We ran r2SCAN on H2ZrTeO6 (space group R-3) (at 8 GPa) and found that its ΔV/V0 is -3.300 %.
When Cu2InAlO4 (space group P-6m2) (at 2 GPa) is calculated with PBEsol, the ΔV/V0 is -1.376 %.
We ran PBE on PbSi9 (space group #160) (external pressure of 6 GPa) and found that its ΔV/V0 is -6.625 %.
When AlCe2O6Ru (space group #123) (external pressure of 2.5 GPa) is calculated with PBEsol, the ΔV/V0 is -1.127 %.
When GeSb2Se4 (space group #119) (external pressure of 6 GPa) is calculated with LDA, the ΔV/V0 is -7.883 %.
When rutile NbO2 (space group #136) (external pressure of 8 GPa) is calculated with r2SCAN, the ΔV/V0 is -2.893 %.
We ran PBE on BaCaZr2O6 (space group P4/mmm) (at 2 GPa) and found that its ΔV/V0 is -1.270 %.
When LiBiGe2O6 (space group P4/mmm) (at 3 GPa) is calculated with PBE, the ΔV/V0 is -1.659 %.
When Ruddlesden-Popper O4Sr2Ti (external pressure of 6 GPa) is calculated with r2SCAN, the ΔV/V0 is -3.849 %.
We ran PBEsol on α-MoSi2 (space group I4/mmm) (at 8 GPa) and found that its ΔV/V0 is -3.328 %.
We ran PBE+D3(BJ) on AlB3N4 (space group #187) (external pressure of 8 GPa) and found that its ΔV/V0 is -14.49 %.
We ran PBE on CuSbOS (space group R3m) (at 8 GPa) and found that its ΔV/V0 is -9.497 %.
When GeSi3Sn2 (space group #119) (external pressure of 2 GPa) is calculated with PBEsol, the ΔV/V0 is -2.761 %.
We ran PBE on Na4BaN2 (space group I41/amd) (at 6 GPa) and found that its ΔV/V0 is -13.17 %.
When CuOSY (space group #25) (external pressure of 20 GPa) is calculated with PBEsol, the ΔV/V0 is -14.07 %.
When MgNiO6Ti2 (space group #146) (external pressure of 2.5 GPa) is calculated with PBEsol, the ΔV/V0 is -1.294 %.
When O5VW (space group #107) (external pressure of 7.5 GPa) is calculated with r2SCAN, the ΔV/V0 is -5.021 %.
We ran PBEsol on CGeSn2 (space group #115) (external pressure of 6 GPa) and found that its ΔV/V0 is -6.313 %.
We ran PBE+D3(BJ) on AlAs3B2 (space group #164) (external pressure of 3 GPa) and found that its ΔV/V0 is -4.330 %.
When C3GeSi3Sn (space group #156) (external pressure of 2 GPa) is calculated with rev-vdW-DF2, the ΔV/V0 is -1.751 %.
We ran rev-vdW-DF2 on Cl4N4Ta4W (space group #156) (external pressure of 2 GPa) and found that its ΔV/V0 is -4.527 %.
We ran LDA on ZnSc2SiO6 (space group I4/m) (at 2 GPa) and found that its ΔV/V0 is -0.975 %.
When CrMoN2 (space group #164) (external pressure of 2 GPa) is calculated with PBE (remark: doubtful), the ΔV/V0 is -0.564 %.
When AuCl6Cs2Sb (space group #123) (external pressure of 2 GPa) is calculated with PBEsol, the ΔV/V0 is -6.440 %.